Formula	Space group	Method	Result
Ti3Co4As4	Pm	r2SCAN	ωp 1.12 eV; √⟨v_F²⟩ 1.47 ×10⁵ m/s; resistivity–mean free path product (ρλ) 61.6 ×10⁻¹⁶ Ω m²; minimum unscreened plasma frequency 0.71 eV; plasma frequency along the direction where it is highest 1.44 eV; resistivity scaling figure of merit ρλ for the best axis 38.9 ×10⁻¹⁶ Ω m²
HfTi2Fe4As4	#6	r2SCAN	average net Bader charge per Hf atom 1.57 e; average net Bader charge per Ti atom 1.36 e; average net Bader charge per Fe atom 0.15 e; average net Bader charge per As atom -1.22 e
Ba3TaN3Cl2	#185	r2SCAN	slope of Eg versus pressure -13.0 meV/GPa; calculated volume deformation potential of the band gap aV 0.76 eV; calculated hydrostatic deformation potential of the lowest direct gap (dE/d ln V) 0.63 eV; bulk modulus (K) 58.3 GPa
CrNi3	I4/mmm	r2SCAN	ρλ along the worst axis 11.4 ×10⁻¹⁶ Ω m²; degree of transport spin polarisation -1 %
La2PtP2	#194	r2SCAN	real part ε1 of the complex permittivity for 633 nm light 7.7; Im(ε) at 633 nm 11
TlPdTe	C2/m	r2SCAN+rVV10	width of the photon-energy range with hyperbolic dispersion 0.04 eV; ⟨ε2^inter⟩ (800–2500 nm) 15
La3Se2S	#164	r2SCAN+rVV10	average net Bader charge per La atom 1.55 e; average net Bader charge per Se atom -1.52 e; average net Bader charge per S atom -1.60 e
Mg(NH3)2I2	C2/m	r2SCAN+rVV10 shifted to the HSE06 gap	refractive index at 589 nm for light polarized at 11° to a 1.80; real part of the refractive index for E ∥ b at 589 nm 1.87; n (λ = 589 nm, E at 12° to c) 1.88
VMoO5	P4/n	r2SCAN+U+rVV10	V 3d PDOS per atom integrated over occupied states 3.0; centroid of the occupied V 3d PDOS (E_VBM = 0) -3.30 eV; Mo 4d PDOS per atom integrated over occupied states 3.3; centroid of the occupied Mo 4d PDOS (E_VBM = 0) -5.49 eV; O 2p PDOS per atom integrated over occupied states 4.7; centroid of the occupied O 2p PDOS (E_VBM = 0) -3.81 eV
La4FeBi2	#139	r2SCAN+rVV10	magnetization 0.011 T; Fermi-level spin polarization 0.0 %
NaInS2	R-3m	r2SCAN	mh* (ab plane) 0.68 mₑ; hole effective mass along the c axis 5.8 mₑ
ScAu2Zn4	#136	r2SCAN	ρλ along the worst axis 19.1 ×10⁻¹⁶ Ω m²